Sr4Nb3O10 (I4/mmm) by r2SCAN, for its lowest face → E_surf 0.82 J/m2, work function 2.08 eV
Sc5Ru (C2/m) by r2SCAN, for its lowest face → E_surf 1.09 J/m2, work function 3.09 eV
Mn5Si3-type Zr5Si3 by r2SCAN, for its lowest face → E_surf 1.88 J/m2, work function 3.80 eV
Ta3B2 (P4/mbm) by r2SCAN, for its lowest face → E_surf 3.26 J/m2, work function 4.45 eV
ScRe2O6 (P21/c) by r2SCAN, for its lowest face → E_surf 1.49 J/m2, work function 5.47 eV
Y3N2 (R-3m) by r2SCAN+D4, for its lowest face → E_surf 1.12 J/m2, work function 3.54 eV
Ti3BiTe (P2_1/m) by r2SCAN, for its lowest face → E_surf 0.41 J/m2, work function 3.74 eV
HfZr4N6 (Cmcm) by r2SCAN, for its lowest face → E_surf 1.38 J/m2, work function 4.00 eV
Li2Rh2C (P4/mmm) by r2SCAN, for its lowest face → E_surf 0.89 J/m2, work function 1.90 eV
α-Ti (P63/mmc) by r2SCAN, for its lowest face → E_surf 2.03 J/m2, work function 3.22 eV [experiment: work function = 4.09 eV (mean of literature values)]
BaPtSi (P2_13) by r2SCAN+rVV10, for its lowest face → E_surf 1.08 J/m2, work function 2.20 eV
CaNbN2 (R-3m) by r2SCAN, for its lowest face → E_surf 0.88 J/m2, work function 2.13 eV
Ti6BeTe2 (P-62m) by r2SCAN, for its lowest face → E_surf 1.29 J/m2, work function 3.77 eV
La6WO12 (R-3) by r2SCAN, for its lowest face → E_surf 0.70 J/m2, ionisation potential (IP) of the facet 5.53 eV
Zr4N5 (C2/m) by r2SCAN, for its lowest face → E_surf 1.29 J/m2, work function 3.17 eV
Sc3RuC4 (Immm) by r2SCAN, for its lowest face → E_surf 1.69 J/m2, work function 3.49 eV
Gd2TiO5 (Pnma) by r2SCAN, for its lowest face → E_surf 0.87 J/m2, ionisation potential (IP) of the facet 6.41 eV
NiCr2Se4 (Fd-3m) by r2SCAN, for its lowest face → E_surf 0.62 J/m2, work function 5.52 eV
Zr2NiP (P2_1/m) by r2SCAN, for its lowest face → E_surf 1.69 J/m2, work function 3.69 eV
TiV2C3 (C2/m) by r2SCAN, for its lowest face → E_surf 1.47 J/m2, work function 4.03 eV
chalcopyrite cadmium germanium arsenide by r2SCAN+rVV10, for its lowest face → E_surf 0.70 J/m2, ionisation potential (IP) of the facet 5.25 eV
BaNi2(AsO4)2 (R-3) by r2SCAN+U, for its lowest face → E_surf 0.60 J/m2, ionisation potential (IP) of the facet 5.19 eV
Ni6InTe2 (I-4m2) by r2SCAN, for its lowest face → E_surf 0.06 J/m2, work function 4.43 eV
Hf2Te (C2/m) by r2SCAN+rVV10, for its lowest face → E_surf 0.81 J/m2, work function 3.41 eV